{"compound": "(010) ordered Mg₀.₅Cd₀.₂₅Zn₀.₂₅O surface", "space_group": "No. 38", "system": "8.0 Å film", "method": "PBE+D3", "remark": "doubtful: it includes the strain energy of another functional's geometry", "γ_surf [J/m^2]": 2.89}
{"compound": "(110) rock-salt TaC surface", "space_group": "No. 225", "system": "7.9 Å film", "method": "PBEsol", "remark": "doubtful: it includes the strain energy of another functional's geometry", "γ_surf [J/m^2]": 3.64, "observed": "TaC (phase not stated): mean surface energy 1.29 J/m² (1373 K)"}
{"compound": "(0001) ilmenite-type LiNbO₃ surface", "space_group": "No. 148", "system": "13.9 Å film", "method": "LDA", "γ_surf [J/m^2]": 0.38}
{"compound": "(001) orthorhombic SrZrO₃ surface", "space_group": "No. 62", "system": "8.6 Å film", "method": "WC", "remark": "doubtful: it includes the strain energy of another functional's geometry", "γ_surf [J/m^2]": 1.23}
{"compound": "CdZnO2", "space_group": "R3m", "system": "(11-20) surface, 10.1 Å film", "method": "PET-OMat-S (machine-learned potential)", "γ_surf [J/m^2]": 0.61}
{"compound": "(001) MoSi surface", "space_group": "No. 198", "system": "9.7 Å film", "method": "r2SCAN", "remark": "doubtful: it includes the strain energy of another functional's geometry", "γ_surf [J/m^2]": 2.26}
{"compound": "(100) ThCr2Si2-type BaPd₂As₂ surface", "system": "4.5 Å film", "method": "PBE", "γ_surf [J/m^2]": 0.56}
{"compound": "(112̄0) RuCuAl₄ surface", "space_group": "No. 166", "system": "6.2 Å film", "method": "revPBE", "remark": "doubtful: it includes the strain energy of another functional's geometry", "γ_surf [J/m^2]": 1.35}
{"compound": "NiAl2", "space_group": "Immm", "system": "(001) surface, 4.0 Å film", "method": "r2SCAN", "remark": "doubtful: it includes the strain energy of another functional's geometry", "γ_surf [J/m^2]": 1.75}
{"compound": "(110) RbBr surface", "space_group": "No. 221", "system": "11.2 Å film", "method": "RPBE", "remark": "doubtful: it includes the strain energy of another functional's geometry", "γ_surf [J/m^2]": 0.02}
{"compound": "(010) ordered In₀.₅Al₀.₅P₀.₂₅As₀.₇₅ surface", "space_group": "No. 8", "system": "10.3 Å film", "method": "LDA", "remark": "doubtful: it includes the strain energy of another functional's geometry", "γ_surf [J/m^2]": 0.78}
{"compound": "(100) D022 NbNi₃ surface", "system": "3.6 Å film", "method": "vdW-DF-C09", "remark": "doubtful: it includes the strain energy of another functional's geometry", "γ_surf [J/m^2]": 3.26}
{"compound": "(110) B2 FeCo surface", "space_group": "No. 221", "system": "5.9 Å film", "method": "MEAM (force field)", "γ_surf [J/m^2]": 2.49}
{"compound": "(001) monoclinic AlNbO₄ surface", "space_group": "No. 12", "system": "12.3 Å film", "method": "PBEsol", "γ_surf [J/m^2]": 0.84}
{"compound": "(010) ordered Ga₀.₆Al₀.₄P surface", "space_group": "No. 8", "system": "3.8 Å film", "method": "LDA", "γ_surf [J/m^2]": 0.85}
{"compound": "stishovite (SiO₂)", "system": "(001) face, 6.7 Å film", "method": "RPBE", "remark": "doubtful: it includes the strain energy of another functional's geometry", "γ_surf [J/m^2]": 2.60, "observed": "SiO2 (amorphous, fused silica): mean surface energy 0.3 J/m² (approximate, solid-vapour)"}